Computed values

Task: estimate the HISS result for oxygen vacancy in amorphous indium–zinc oxide (In:Zn atomic ratio 2:1) (mean over samples, Fermi level at the conduction band minimum, against ½O2) (remark: a learned potential made the glass; not checked against measurements).
Answer: E_f at the most stable site (q = +2) 2.12 eV and E_f at the most stable site (q = 0) 2.70 eV

Q: What does scalar-relativistic r2SCAN give for an isolated pair of neutral Co and Pb atoms (lowest electronic state found, classical scattering by the repulsive part of the potential, by centre-of-mass energy) (remark: not checked against measurements)?
A: The momentum-transport cross section for collisions at 100 eV is 4.73 Å², the momentum-transport cross section for collisions at 300 eV is 3.01 Å², the momentum-transport cross section for collisions at 1000 eV is 1.68 Å² and the momentum-transport cross section for collisions at 3000 eV is 0.931 Å².

Task: estimate the r2SCAN+rVV10 on rev-vdW-DF2 geometries result for an ordered monolayer of the thiol C8H18S (R-SH → RS* + ½ H2, R = octyl) on clean platinum (111) surface (5 molecules per nm², 1 per cell) (remark: not checked against measurements).
Answer: reaction energy per molecule relative to the uncoated surface and gas-phase molecules (negative = favorable) -2.17 eV and substrate work function before coating 5.84 eV

Q: What does ωB97X-D3(BJ) give for gaseous TaCl4(OSiH3) (name: tetrachloro(siloxo)tantalum)?
A: The center-to-ligand d_min(Ta–Cl) is 2.288 angstrom, the longest Ta(center)–Cl(ligand) distance is 2.335 angstrom, the internuclear separation R(Ta–O) is 1.834 angstrom, the Cl-Ta-Cl bond angle (min.) is 89 °, the maximum bond angle θ(Cl-Ta-Cl) is 177 ° and the narrowest Cl–Ta–O angle is 91 °.

Task: estimate the PBEsol ΔSCF on r2SCAN+rVV10 geometries result for a Zn atom (bonded to 2 C, and to 2 O of the surface) of intact adsorbed ZnEt2 on monoclinic HfO2(-111) hydroxylated to 2.3 bridged and 2.3 terminal OH groups/nm² (coverage 0.76 per nm²) (remark: not checked against measurements).
Answer: core-level Zn 2p3/2 binding-energy shift (relative to Zn bonded to 2 C in gaseous ZnEt2) -2.26 eV

Task: estimate the HSE06 result for v_Mo in molybdenite (MoS2) (space group P63/mmc) (net spin 1 μB at charge -1 and 0 μB at charge -2) (remark: the spin is unsure; an unsure charge correction).
Answer: mass-weighted displacement ΔQ between charge states -1 and -2 1.69 amu^½ Å and maximum ionic displacement between the -1 and -2 charge states 0.07 angstrom

Q: What does rev-vdW-DF2//r2SCAN+rVV10 give for AuMe3(PMe3) adsorbed on α-cristobalite SiO2(101) with 4.9 single silanols per nm² (coverage 0.61 per nm², intact) (remark: the same calculation in r2SCAN+rVV10 missed its lab check)?
A: The binding energy to the surface (negative if bound) is -0.82 eV.

Q: What does rev-vdW-DF2//r2SCAN+rVV10 give for the etch step (*Ge)3GeH + H2(g) → (*Ge)2GeH2 + *GeH (H2 breaking the Ge-Ge back bond) on (111) surface of germanium with every outermost atom terminated by a single hydrogen atom (1.25 nm² cell) (remark: not checked against measurements)?
A: The reactant adsorption energy (negative if bound) is -0.03 eV and the product energy relative to the separated reactants is 1.12 eV.

Task: estimate the ωB97M-V//PBE0-D3(BJ) result for the gas-phase reaction YI3 + H2O → YI2(OH) + HI (remark: not checked against measurements).
Answer: molar enthalpy of reaction, Δ_rH_m, at 298 K 18.8 kJ/mol, reaction Gibbs free energy at 298 K and 1 bar 15 kJ/mol, reaction Gibbs free energy at 500 K and 1 bar 12 kJ/mol and reaction Gibbs free energy at 700 K and 1 bar 7 kJ/mol

Task: estimate the PBE0-D3(BJ) on r2SCAN+rVV10 geometries result for the reaction Si-O + NH3 → Si-NH2 + H-O of one molecule with one Si-O bond in amorphous Si-O-C network in which 9% of the atoms are C and none are H (model stoichiometry Si42C10O64) (at one 1.67 Å bond picked for a low transition state, with the attacked Si bonded to 4 O, and the leaving O to 2 Si at an angle of 158° to the bond) (remark: barely checked against measurements; the glass is a bond-switching model; other bonds change too; probably about 0.2 eV too low, to judge by coupled cluster on molecules; includes the molecule's move from another atom, where it may react more easily).
Answer: ΔE‡ relative to the molecule's lowest minimum beside the bond 0.66 eV

Task: estimate the LDA on r2SCAN+rVV10 geometries result for a vacuum-separated ZrO2 (011) slab containing 8 cation layers and constructed from the monoclinic structure (space group P21/c) (with 3 NH3 taken up on each face per 38 Å² cell) (remark: not checked against measurements; sensitive to the arrangement of H).
Answer: abs(E_vac(top face) − E_vac(bottom face)) 0.00 eV

Q: What does HSE06-D3(BJ)//r2SCAN+rVV10 give for the reaction Ga(CH3)3(g) → Ga(CH3)2* + CH3* (dissociative adsorption; Ga(CH3)2 goes to the Ge atom and CH3 to the Si atom) at neighbouring atoms of two dimers in one row (bare Si and bare Ge) on otherwise H-covered Si(001)-2×1 (2.36 nm² cell) (remark: not checked against measurements)?
A: The adsorption energy before reaction (negative if bound) is -0.87 eV and the reaction energy from separated reactants to product is -3.01 eV.

Task: estimate the HSE06 (partly with r2SCAN force constants) + T-matrix and Boltzmann transport result for Sb_Ga in zinc-blende GaAs (charge +2, no free-carrier scattering, 1e20 defects/cm³) (remark: the same calculation in r2SCAN missed its lab check on dopants that give free carriers; the defect's scattering is probably a little low; the change in the bonds probably reaches beyond the atoms calculated; from a small supercell, whose images affect the defect strongly).
Answer: mean phonon-defect scattering rate τ⁻¹ at a frequency of 0.5 THz 0.011 ns⁻¹, mean phonon-defect scattering rate τ⁻¹ at a frequency of 1 THz 0.22 ns⁻¹, mean phonon-defect scattering rate τ⁻¹ at a frequency of 1.5 THz 1.6 ns⁻¹, mean phonon-defect scattering rate τ⁻¹ at a frequency of 2 THz 13 ns⁻¹, mean phonon-defect scattering rate τ⁻¹ at a frequency of 3 THz 23 ns⁻¹ and mean phonon-defect scattering rate τ⁻¹ at a frequency of 4 THz 9.6 ns⁻¹

Task: estimate the ωB97X-D3(BJ) result for gaseous Al(AsH3)⁺ (singlet, cation of: (arsine)aluminium).
Answer: Hirshfeld charge of the aluminum atom 0.63 e and Hirshfeld charge on the arsine ligand 0.37 e

Q: What does r2SCAN give for Mg_Si in 4H-SiC (space group P63mc) (on the quasi-cubic site of Si, net spin 3 μB at charge +1 and 2 μB at charge 0) (remark: such energies were too low in their lab check)?
A: The vertical emission energy for radiative electron capture at charge state +1 is 2.37 eV and the vertical optical ionization energy, hole to the valence band, initial charge state +1 is 0.24 eV.

Task: estimate the dielectric-dependent range-separated hybrid r2SCAN result for N on Zr's site in free-standing monolayer ZrNCl (β) (remark: one charge is never the lowest in HSE06 (negative U); such values missed their lab check).
Answer: E(0/+1) - E_VBM 2.33 eV, E_CBM - E(0/+1) 1.55 eV, CTL (+1/0) w.r.t. vacuum -5.64 eV, E(-1/0) - E_VBM 1.79 eV, E_CBM - E(-1/0) 2.09 eV and CTL (0/-1) w.r.t. vacuum -6.18 eV

Q: What does LAK ΔSCF on r2SCAN geometries give for an O atom (neighbours Ga at 1.87 Å (which has 4 O), Zn at 1.98 Å (4 O), Zn at 1.99 Å (4 O), In at 2.54 Å (4 O); 3.35 Å from the defect) at an O vacancy (charge 0; the missing O was bonded to 2 In and 1 Ga; nearest metals Ga at 1.5 Å, In at 1.8 Å, In at 2.5 Å, Ga at 3.4 Å and Zn at 3.5 Å) in amorphous In-Ga-Zn oxide (In:Ga:Zn = 3:1:2) (remark: not checked against measurements; a learned potential made the glass)?
A: The EB(O 1s) − ⟨EB(O 1s, defect-free film)⟩ is 0.41 eV.

Task: estimate the ωB97M-V//ωB97X-D3(BJ) result for the gas-phase dissociative ionization e⁻ + TiCl4(NCMe) → TiCl4⁺ + MeCN + 2 e⁻ (NCMe: acetonitrile) (remark: not checked against measurements).
Answer: thermodynamic threshold (T = 0 K) 11.69 eV

Task: estimate the CCSD(T)//PBE0-D3(BJ) result for the gas-phase reaction YCp2(CF3) → YCp2 + CF3 (remark: not checked against measurements; the program warned about an electronic state).
Answer: enthalpy of bond dissociation at 298 K 370.0 kJ/mol

Q: What does LDA give for polar orthorhombic ZrO2 (space group 29) with cation-site Sr at 3.12% and compensating O vacancies on 1.56% of the O sublattice (clamped to the polar phase's (111) plane at -3% biaxial strain, in its own lowest orientation, one quasi-random Zr31SrO63 cell) (remark: not checked against measurements)?
A: The energy relative to the polar orthorhombic Pca2_1 film is -0.3 meV per formula unit.

Task: estimate the RPBE//rev-vdW-DF2 result for the reaction 2 Ni(Me-amd)2(g) + SiH4(g) → Ni2Si(s) + 2 HMe-amd(g) + 2 CH3NCCH2(g) + 2 CH2NH(g) + 2 H2(g) (HMe-amd: N,N'-dimethylacetamidine, Me-amd: N,N'-dimethylacetamidinate) (remark: this method missed its lab check, putting depositions too far uphill).
Answer: electronic contribution to the reaction energy 0.56 eV, reaction free energy ΔG(T = 200 °C, pi = 1 bar for each gas) -3.42 eV, reaction free energy ΔG(T = 300 °C, pi = 1 bar for each gas) -4.17 eV and reaction free energy ΔG(T = 400 °C, pi = 1 bar for each gas) -4.93 eV

Q: What does harmonic transition-state theory on rev-vdW-DF2 give for HCOOH* → HCO* + OH* on W(110) (remark: this method missed its lab check on barriers)?
A: The base-10 logarithm of the forward reaction rate constant in s⁻¹ at 200 °C is 11.1, the base-10 logarithm of the forward reaction rate constant in s⁻¹ at 300 °C is 11.5, the base-10 logarithm of the forward reaction rate constant in s⁻¹ at 400 °C is 11.8, the log10 of the backward rate constant in site⁻¹ s⁻¹ at 300 °C and unit coverages is -2.4 and the log10 of the reactive sticking probability at 300 °C is 0.0.

Task: estimate the CCSD(T)//ωB97X-D3(BJ) result for the reaction PCl2(SH)(g) + e⁻ → PCl2(g) + SH⁺(g) + 2e⁻ (remark: not checked against measurements).
Answer: thermodynamic threshold (T = 0 K) 12.95 eV

Q: What does r2SCAN give for C on Al's site next to interstitial O in alpha-Al2O3 (space group R-3c) (charge +1)?
A: The q_Bader(O) for one atom 3.5 Å from the defect center is -1.67 e and the q_Bader(Al) for one atom 4.0 Å from the defect center is 2.50 e.